Calculated properties

fluorinated (1̄11) face of monoclinic-phase HfO₂ carrying 18.3 fluorine atoms per square nanometer, Hf atom (bonded to 4 I, and to 2 F of the surface) of intact adsorbed HfI4, coverage 0.76 per nm² by PBEsol ΔSCF on r2SCAN+rVV10 geometries (remark: not checked against measurements; the surface is metastable, as it has a lower form; at best metastable, as a reacted form is lower; a bond of the surface opens; less sure for a transition metal in a compound) => ΔBE(Hf 4f7/2) vs. gas-phase HfI₄ (reference Hf bonded to 4 I) -0.34 eV
O on N's site near the interface of Al2O3 on GaN(0001), 1.1 Å into the GaN from interface 2, the N face, (000-1), of GaN against Al2O3, at a site bonded to 1 Al + 3 Ga by HSE (remark: one site in one model; shallow levels aren't counted) => equilibrium defect charge state across the full band gap of GaN 1 e